First-principles data

amorphous SiO<sub>2</sub> with a methylated surface, used as a model of SiOCH, having 2.8 Si-CH<sub>3</sub> and 1.4 OH per square nanometer, reaction O-H* + AlCl3 → O-AlCl2* + HCl, 10 Pa gas pressure, 1.45 nm² cell; transition-state theory on rev-vdW-DF2//r²SCAN+rVV10 (remark: not checked against measurements; one patch of a glass that a learned potential made; the slab may have a lower form); Arrhenius desorption energy E<sub>des</sub> of the gaseous product, T = 250 °C: 0.37 eV; common logarithm of k<sub>des</sub> in s⁻¹ for the volatile product at 250 °C: 12.0
Si-Si bond oxidation by peracetic acid in water (Si cluster model SiH<sub>2</sub>(OH)-SiH<sub>2</sub>SiH<sub>3</sub>), 1 M etchant, +3 explicit H2O, multi-step oxidation; ωB97M-V/SMD//B3LYP-D4 (remark: this method missed its lab check); gas-phase electronic term ΔE‡_gas of the Gibbs energy of activation at 25 °C: 17.1 kJ/mol; implicit solvation term in ΔG‡ (25 °C): 2.5 kJ/mol; zero-point correction to the Gibbs free energy barrier at 25 °C: 6.7 kJ/mol; thermal enthalpy correction to ΔG‡ (excluding ZPE) at 25 °C: -3.8 kJ/mol; entropic barrier −TΔS‡ at 25 °C: 62.7 kJ/mol
Ru<sub>2</sub>Si [Pnma, #62]; r²SCAN + Boltzmann transport (remark: this method missed its lab check; the mean free path is too short for Boltzmann transport to be reliable); electrical resistivity due to phonon scattering at 673 K, current along a: 138 micro-ohm cm; phonon-limited electrical resistivity along b at 673 K: 63.1 micro-ohm cm; ρ<sub>ph</sub> along the c axis at 673 K: 115 micro-ohm cm; direction-averaged phonon-limited resistivity at 673 K: 94.4 micro-ohm cm
InGaZnO4 [P2/m], Li on Zn's site next to Mg on Zn's site, Ga and Zn ordered in rows, charge -1; r2SCAN (remark: such values missed their lab check, which had only other elements); gallium 2p initial-state chemical shift in binding energy, referenced to the perfect lattice and averaged over the 2 atoms in the lower-valued of 2 distinct sets lying 2.8 Å from the centre of the defect: -0.50 eV; average initial-state Ga 2p core-level shift (CLS, binding-energy scale) from pristine bulk for 2 atoms in the shell 2.8 Å from the defect center, higher in value of the shell's 2 environments: -0.36 eV; Zn 2p ΔBE (initial state, defective minus perfect crystal, 2-atom average at 3.6 Å from the defect center): -0.34 eV
Al(N(CH<sub>3</sub>)<sub>2</sub>)3 adsorbed on Al/Sc-terminated Al<sub>3</sub>Sc(111); optB88-vdW//rev-vdW-DF2 (remark: the same calculation in rev-vdW-DF2 missed its lab check on binding energies); ΔG<sub>ads</sub> (harmonic approximation, 200 °C, 10 Pa): -0.69 eV; ΔG<sub>ads</sub> (harmonic approximation, 300 °C, 10 Pa): -0.39 eV; ΔG<sub>ads</sub> (harmonic approximation, 400 °C, 10 Pa): -0.10 eV
w-AlN with 25% B on the cation sublattice, ordered as complete columns parallel to c, σ = 0, Al<sub>36</sub>B<sub>12</sub>N<sub>48</sub> cell, lowest unconstrained +P → −P path found for 48 f.u.; LDA (remark: not checked against measurements); activation barrier for ferroelectric switching: 94.4 meV per formula unit
P-substituted 4H-SiC (P63mc, dopant concentration 7.6×10²⁰ cm⁻³, 1.56% of Si positions), charge-neutral periodic doping, quasicubic site bonded to 4 carbon atoms, cell fixed to the undoped r2SCAN lattice, dopant site symmetry 3m, no spin-orbit interaction; LAK on r²SCAN geometries (remark: not checked against measurements; another form is close in energy, and other methods may prefer it); band velocity at the Fermi surface normalized to the undoped band's (corrected for the dopant array's band folding): 0.95; unfolded spectral weight at the Fermi level: 97 %; relative P weight in the band's Fermi-surface states: 4.9 %; wavefunction weight of the undoped band on the replaced atom at k<sub>F</sub>: 1.0 %
SiPh(OMe)3 adsorbed on bare β-Mo2N(001), associative (non-dissociative) adsorption at 0.69 nm⁻²; vdW-DF2 (remark: the surface is metastable, as it has a lower form); closest bonding distance of adsorbate C to surface Mo: 2.29 Å